Simulation summary

Formula & Space group & Method & Abbe number & Spread of the onset of absorption between polarisations [eV] & Electronic permittivity by independent particles & Limiting solar efficiency of a film 500 nm thick [%] & Absorption coefficient at 589 nm [per μm] \\
\hline
HfGeO4 & I41/a & r2SCAN with independent particles and HSE06's gap & 53.9 & 0.07 & 3.99 & 0.0 & 0.00 \\